First-principles data

formula	space group	theory	main peak of electron energy loss by TDDFT [eV]
TaOsPt4Si	P4/mmm	time-dependent LDA	27.9